bare bixbyite Y2O3(111), surface Y atom (bonded to 5 O, and to Cl of the adsorbate; 0.9 Å below the adsorbate-free surface's top heavy atom; one of 3 alike) beside reacted SiMe3Cl (split into C3H9Si (on O and Y) and Cl (on Y)), coverage 0.52 per nm² | HSE06 ΔSCF on r2SCAN+rVV10 geometries (remark: its lab check passed, but had no case like this; other products may be lower; less sure for a transition metal in a compound) | yttrium 3d5/2 core-electron binding energy shift (ΔCEBE) from the same level in the substrate 0.27 eV